DFT results

C₅TaTi₃W (space group R3m) by r2SCAN => lattice constant a 3.082 Å, lattice constant c 37.79 Å
InGa3P2As2 (space group P-4m2), Ge substituting for P, 1 in 8 by r2SCAN => lattice constant a 3.992 Å, lattice constant c 11.52 Å, mean distance from the doped site to its 4 nearest neighbours 2.433 Å, change in volume per atom 0.779 %